Computed values

PBEsol (partly with r2SCAN force constants) + T-matrix and Boltzmann transport predicts that Zn on C's site in 3C-SiC [F-43m] (charge +4, Zn relaxed off the site, like an interstitial beside a vacancy, no free-carrier scattering, 1e20 defects/cm³) (remark: the same calculation in r2SCAN missed its lab check on dopants that give free carriers; the defect's scattering is probably a little low; may not be converged in the phonon mesh; from a small supercell, whose images affect the defect strongly) has a lattice thermal conductivity κL at 300 K for a boundary mean free path of 20 nm of 25.9 W/mK, a lattice thermal conductivity κL at 300 K for a boundary mean free path of 100 nm of 48.8 W/mK and a lattice thermal conductivity κL at 300 K for a boundary mean free path of 1000 nm of 70.7 W/mK.
PBEsol (partly with r2SCAN force constants) + T-matrix and Boltzmann transport predicts that sodium incorporated on the aluminum sublattice in wurtzite AlN [P6_3mc] (direction-averaged, q = -2, n_def = 1e20 cm⁻³, carrier-phonon scattering not included) (remark: the same calculation in r2SCAN missed its lab check on dopants that give free carriers; the defect's scattering is probably a little low) has a lattice thermal conductivity κL at 300 K including only the force-constant perturbation of the defect of 153 W/mK.
HSE06 (partly with r2SCAN force constants) + T-matrix and Boltzmann transport gives arsenic incorporated on the oxygen sublattice in alpha-Al2O3 [R-3c] (charge state +5, off-site As (interstitial–vacancy-like), free-carrier scattering neglected, defect concentration 1×10²⁰ cm⁻³, directionally averaged) (remark: the same calculation in r2SCAN missed its lab check on dopants that give free carriers; the defect's scattering is probably a little low; rough, as an atom is too loosely held to be harmonic) a lattice thermal conductivity κL at 300 K for a boundary mean free path of 20 nm of 8.75 W/mK, a lattice thermal conductivity κL at 300 K for a boundary mean free path of 100 nm of 12.4 W/mK and a lattice thermal conductivity κL at 300 K for a boundary mean free path of 1000 nm of 16.3 W/mK.